[r2SCAN] BaNi2In [P63/mmc]: ρ × λ (worst axis) = 49.7 ×10⁻¹⁶ Ω m²
[r²SCAN+rVV10] Cl₆CsLiSn [P312]: energy offset between the first and second valence bands = 0.00 eV
[r2SCAN] Al₂Cr₃Mn [P4mm]: magnetization = 0.094 T, spin polarization at EF = 7 %
[r2SCAN] InPdTi [Cmcm]: modulus of rigidity = 43.4 GPa, E-modulus = 117 GPa, Poisson's ratio σ = 0.34, mass per unit volume = 8.55 g cm⁻³, hydrostatic bulk modulus = 124 GPa, elastic anisotropy (universal index) = 1.5
[r2SCAN] CaNi3Si2 [C2/m]: mean Bader atomic volume of calcium = 13.3 Å^3, mean Bader atomic volume of nickel = 13.8 Å^3, mean Bader atomic volume of silicon = 16.4 Å^3
[r2SCAN] ZrPdIn [P-62m]: unscreened Drude plasma energy = 2.35 eV, minimum unscreened plasma energy over polarizations = 0.87 eV, first (lowest) plasmon energy = 12.42 eV, solar absorptance αs (opaque) = 45 %, VLT (10 nm film) = 19 %, spectral width of the indefinite-permittivity range = 0.21 eV
[r²SCAN shifted to the HSE06 gap] F₈Pd₂Sr [C2/m]: computed absorption onset energy minus bandgap = 0.02 eV, lowest photon energy with direct absorption coefficient α_dir ≥ 10 μm⁻¹ = 3.27 eV, α_dir(589 nm) = 0.00 per μm, limiting efficiency of a 0.5-micrometre-thick solar cell based on the direct absorption spectrum = 2.4 %
[r2SCAN] GdYAg2O4 [P-3m1]: electric field gradient Vzz at Y = 12.3 ×10²¹ V/m², yttrium electric field gradient (EFG) asymmetry parameter = 0.00